Simulation summary

According to HSE06 hybrid DFT, GaGeSbO6 [P42nm] has a calculated minimum direct energy gap of 3.26 eV.
At the r2SCAN+U level, AlTi(BO3)2 [R-3] shows a r2SCAN+U full-QHA orientation-averaged linear expansion coefficient α_L(300 K) of 5.6 ppm/°C, a fraction of the positive contribution to thermal expansion canceled by modes with negative Grüneisen parameters at 300 K (r2SCAN+U) of 0.00 % and a lattice heat conductivity per unit linear thermal expansivity λ_lat/α (r2SCAN+U, 300 K) of 4.97 MW/m.
According to phonons at Γ and the response to a field (r2SCAN+rVV10), InSe4Tl3 [I-42m] (temperature: 600, bands: hse06, carriers: electrons, doping: 19) has a relative permittivity ε_r (static, AMSET input) of 31.4 and an effective polar optical phonon energy of 12 meV.
At the r2SCAN meta-GGA level, Ac3Ag3As4 [I-43d] shows a shear modulus of 28.5 GPa and a Young's modulus of 75.1 GPa.